## alpha-Zr (space group P63/mmc), (10-11) surface, 9.9 Å film
PBE results
average nearest-neighbour interatomic distance: 3.067 Å
geometric slab thickness excluding atomic radii: 7.537 Å
minimum nearest-neighbour distance: 3.066 Å

## RhPt (110) (space group P4/mmm), 7.7 Å film
PBEsol results
average nearest-neighbour interatomic distance: 2.672 Å
geometric slab thickness excluding atomic radii: 5.646 Å
minimum nearest-neighbour distance: 2.670 Å

## Cs2PtBr6, (110) film, about 8 Å thick (on the ordered crystal's own axes), with F for the outermost Br
PBE results
average nearest-neighbour interatomic distance: 2.521 Å
vertical distance between the top and bottom atoms: 5.620 Å
nearest-neighbour separation between a substitutional atom and the host film: 2.036 Å

## VCoB2 (100) (space group I-4m2), 5.9 Å film
PBEsol results
average nearest-neighbour interatomic distance: 1.928 Å
geometric slab thickness excluding atomic radii: 4.495 Å
minimum nearest-neighbour distance: 1.737 Å

## ordered In0.5Ga0.5P (100) (space group Pmn21), 8.0 Å film
PBEsol results
average nearest-neighbour interatomic distance: 2.383 Å
geometric slab thickness excluding atomic radii: 6.626 Å
minimum nearest-neighbour distance: 2.318 Å

## CdSnSb2 (11-20) (space group P3m1), 9.2 Å film
PBEsol results
average nearest-neighbour interatomic distance: 2.769 Å
geometric slab thickness excluding atomic radii: 8.003 Å
minimum nearest-neighbour distance: 2.714 Å

## ThCd3 (0001) (space group P63/mmc), 7.3 Å film
r2SCAN results
average nearest-neighbour interatomic distance: 3.125 Å
geometric slab thickness excluding atomic radii: 5.034 Å
minimum nearest-neighbour distance: 3.094 Å

## NbV, thin (010)-oriented layer, about 14 Å thick ({110} on the underlying cubic axes), with Ti for the outermost V
PBE results
average nearest-neighbour interatomic distance: 2.670 Å
vertical distance between the top and bottom atoms: 11.68 Å
nearest-neighbour separation between a substitutional atom and the host film: 2.672 Å